a-C:H network whose H atomic fraction is 36% (represented by C<sub>96</sub>H<sub>54</sub>), one NO molecule, bottleneck of one cell, d(center–nearest atom) = 1.56 Å in the unperturbed host, guest–host d<sub>min</sub> = 1.91 Å for N···H
functional: rev-vdW-DF2 on r²SCAN+rVV10 geometries
remark: not checked against measurements; the glass is a bond-switching model; the search can miss sites where the gas takes an electron or reacts; the gas reacts beyond the saddle
barrier to permeation (highest point of the easiest path through the glass, relative to the free gas): 1.27 eV
barrier to diffusion (highest point of the easiest path through the glass, relative to the lowest site): 1.36 eV

amorphous-phase SiO<sub>2</sub>, one Kr atom, at the bottleneck of one simulation cell, within a ring of 7 Si and 7 O, centered 2.19 Å from the nearest atom of the unperturbed glass, shortest contact Kr···O 2.63 Å
functional: PBE0-D3(BJ) on r²SCAN+rVV10 geometries
remark: not checked against measurements; a learned potential made the glass
barrier to permeation (highest point of the easiest path through the glass, relative to the free gas): 1.73 eV
barrier to diffusion (highest point of the easiest path through the glass, relative to the lowest site): 1.88 eV

SiOCN glass (H atomic fraction 11%, model stoichiometry Si<sub>40</sub>O<sub>40</sub>N<sub>18</sub>C<sub>10</sub>H<sub>14</sub>), one Ar atom
functional: r²SCAN+rVV10
remark: not checked against measurements; the glass is a bond-switching model
barrier to permeation (highest point of the easiest path through the glass, relative to the free gas, median over 5 cells): 1.04 eV
barrier to permeation with zero-point energy (highest point of the easiest path through the glass, relative to the free gas, median over 5 cells): 1.07 eV
barrier to diffusion (highest point of the easiest path through the glass, relative to the lowest site, median over 5 cells): 1.33 eV
barrier to diffusion with zero-point energy (highest point of the easiest path through the glass, relative to the lowest site, median over 5 cells): 1.34 eV

hydrogenated amorphous silicon carbide (a-SiC:H, 42 at.% H, Si<sub>40</sub>C<sub>44</sub>H<sub>60</sub> cell), one CH4 molecule, at the limiting constriction of one model cell, a ring with 9 Si and 9 C, centered 1.53 Å from the closest atom of the gas-free glass, tightest contact H–H at 1.67 Å
functional: r²SCAN+rVV10
remark: not checked against measurements; the glass is a bond-switching model
barrier to permeation (highest point of the easiest path through the glass, relative to the free gas): 2.52 eV
barrier to diffusion (highest point of the easiest path through the glass, relative to the lowest site): 2.89 eV
zero-point correction to the barrier to permeation: 0.14 eV

low-k organosilicate glass (SiCOH) with a 2:3 CH3:Si ratio (Si<sub>27</sub>C<sub>18</sub>O<sub>45</sub>H<sub>54</sub> supercell), one He atom, bottleneck of one cell, d(center–nearest atom) = 1.88 Å in the unperturbed host, guest–host d<sub>min</sub> = 2.03 Å for He···H
functional: r²SCAN on r²SCAN+rVV10 geometries
remark: not checked against measurements; the glass is a bond-switching model
barrier to permeation (highest point of the easiest path through the glass, relative to the free gas): 0.21 eV
barrier to diffusion (highest point of the easiest path through the glass, relative to the lowest site): 0.20 eV

organosilicate glass (SiCOH) with CH2 as a quarter of its bridges (modelled as Si32C16O48H32), one Kr atom
functional: r²SCAN+rVV10
remark: not checked against measurements; the glass is a bond-switching model
barrier to permeation (highest point of the easiest path through the glass, relative to the free gas, median over 5 cells): 0.89 eV
barrier to permeation with zero-point energy (highest point of the easiest path through the glass, relative to the free gas, median over 5 cells): 0.91 eV
barrier to diffusion (highest point of the easiest path through the glass, relative to the lowest site, median over 5 cells): 1.15 eV
barrier to diffusion with zero-point energy (highest point of the easiest path through the glass, relative to the lowest site, median over 5 cells): 1.16 eV

amorphous SiOC (9 at.% C, no H, modeled as Si<sub>42</sub>C<sub>10</sub>O<sub>64</sub>), one He atom
functional: r²SCAN+rVV10
remark: not checked against measurements; the glass is a bond-switching model; in some cells the top is approximate, as no saddle converged
barrier to permeation (highest point of the easiest path through the glass, relative to the free gas, median over 5 cells): 0.12 eV
barrier to permeation with zero-point energy (highest point of the easiest path through the glass, relative to the free gas, median over 5 cells): 0.15 eV
barrier to diffusion (highest point of the easiest path through the glass, relative to the lowest site, median over 5 cells): 0.16 eV
barrier to diffusion with zero-point energy (highest point of the easiest path through the glass, relative to the lowest site, median over 5 cells): 0.18 eV

B/P co-doped amorphous silica (3 B and 2 P per 14 Si, Si<sub>28</sub>B<sub>6</sub>P<sub>4</sub>O<sub>75</sub> supercell), one NH3 molecule, bottleneck ring of one model cell (7 Si, 1 B, 1 P, 9 O), center-to-nearest-atom distance 2.09 Å in the undisturbed glass, minimum contact distance 2.24 Å (H···O)
functional: r²SCAN+rVV10
remark: not checked against measurements; the glass is a bond-switching model; a lower path may be missing
barrier to permeation (highest point of the easiest path through the glass, relative to the free gas): 0.36 eV
barrier to diffusion (highest point of the easiest path through the glass, relative to the lowest site): 1.40 eV
zero-point correction to the barrier to permeation: 0.10 eV

FSG (SiOF) with 7 at.% F (modeled as Si<sub>36</sub>F<sub>8</sub>O<sub>68</sub>), one Ar atom, at the bottleneck of one simulation cell, within a ring of 7 Si and 7 O, centered 2.01 Å from the nearest atom of the unperturbed glass, shortest contact Ar···O 2.72 Å
functional: rev-vdW-DF2 on r²SCAN+rVV10 geometries
remark: not checked against measurements; the glass is a bond-switching model
barrier to permeation (highest point of the easiest path through the glass, relative to the free gas): 0.85 eV
barrier to diffusion (highest point of the easiest path through the glass, relative to the lowest site): 1.11 eV

hydrogenated amorphous silicon carbonitride (SiCN:H) with 21% H (modelled as Si46N32C26H28), one H2O molecule, at one cell's bottleneck, in a ring of 9 Si, 4 C and 5 N atoms, centred 1.42 Å from the nearest atom of the undisturbed glass, closest contact H to H 1.71 Å
functional: rev-vdW-DF2 on r²SCAN+rVV10 geometries
remark: not checked against measurements; the glass is a bond-switching model; for the intact gas, which may also react with the glass
barrier to permeation (highest point of the easiest path through the glass, relative to the free gas): 1.50 eV
barrier to diffusion (highest point of the easiest path through the glass, relative to the lowest site): 2.11 eV

Si<sub>30</sub>C<sub>10</sub>O<sub>55</sub>H<sub>30</sub> model of organosilicate glass (SiCOH) with a methyl-to-silicon ratio of 1:3, one triplet O2 molecule
functional: r²SCAN on r²SCAN+rVV10 geometries
remark: not checked against measurements; the glass is a bond-switching model; the search can miss sites where the gas takes an electron or reacts; in some cells what the saddle joins is unconfirmed, or the top is approximate, as no saddle converged
barrier to permeation (highest point of the easiest path through the glass, relative to the free gas, median over 5 cells): 0.47 eV
barrier to diffusion (highest point of the easiest path through the glass, relative to the lowest site, median over 5 cells): 0.55 eV

OSG network (SiCOH) of composition Si<sub>22</sub>C<sub>22</sub>O<sub>33</sub>H<sub>66</sub> with as many CH3 groups as silicon atoms, one HCl molecule, bottleneck of one cell, d(center–nearest atom) = 1.44 Å in the unperturbed host, guest–host d<sub>min</sub> = 1.96 Å for H···O
functional: PBE0-D3(BJ) on r²SCAN+rVV10 geometries
remark: not checked against measurements; the glass is a bond-switching model; a lower path may be missing; the top is approximate, as no saddle converged
barrier to permeation (highest point of the easiest path through the glass, relative to the free gas): 0.02 eV
barrier to diffusion (highest point of the easiest path through the glass, relative to the lowest site): 0.51 eV

amorphous Si<sub>36</sub>N<sub>22</sub>C<sub>28</sub>H<sub>54</sub> (SiCN:H, [H] = 39 at.%), one He atom, one cell's bottleneck, ring composition 12 Si, 5 C, 7 N, center 1.76 Å from the nearest unperturbed host atom, shortest guest–host distance 1.93 Å (He–H)
functional: r²SCAN+rVV10
remark: not checked against measurements; the glass is a bond-switching model
barrier to permeation (highest point of the easiest path through the glass, relative to the free gas): 0.42 eV
barrier to diffusion (highest point of the easiest path through the glass, relative to the lowest site): 0.45 eV
zero-point correction to the barrier to permeation: 0.05 eV

a-SiN:H ([H] = 20 at.%, cell composition Si<sub>44</sub>N<sub>62</sub>H<sub>26</sub>), one Xe atom, diffusion bottleneck in one simulation cell, ring of 9 Si + 9 N, center 1.68 Å from the nearest unperturbed host atom, closest contact d(Xe–H) = 2.42 Å
functional: r²SCAN+rVV10
remark: not checked against measurements; the glass is a bond-switching model
barrier to permeation (highest point of the easiest path through the glass, relative to the free gas): 3.21 eV
barrier to diffusion (highest point of the easiest path through the glass, relative to the lowest site): 3.71 eV
zero-point correction to the barrier to permeation: 0.02 eV

phosphosilicate glass (P/Si molar ratio 0.125, simulated as Si<sub>32</sub>P<sub>4</sub>O<sub>74</sub>), one He atom, at the bottleneck of one simulation cell, within a ring of 6 Si and 6 O, centered 2.11 Å from the nearest atom of the unperturbed glass, shortest contact He···O 2.29 Å
functional: rev-vdW-DF2 on r²SCAN+rVV10 geometries
remark: not checked against measurements; the glass is a bond-switching model
barrier to permeation (highest point of the easiest path through the glass, relative to the free gas): 0.33 eV
barrier to diffusion (highest point of the easiest path through the glass, relative to the lowest site): 0.40 eV

amorphous-phase Si<sub>4</sub>O<sub>5</sub>N<sub>2</sub>, one Xe atom, diffusion bottleneck of a single cell, in an Si8N3O5 ring, centered 1.74 Å from the closest atom of the guest-free glass, closest contact d(Xe–O) = 2.68 Å
functional: r²SCAN+rVV10
remark: not checked against measurements; a learned potential made the glass
barrier to permeation (highest point of the easiest path through the glass, relative to the free gas): 2.74 eV
barrier to diffusion (highest point of the easiest path through the glass, relative to the lowest site): 2.36 eV
zero-point correction to the barrier to permeation: 0.01 eV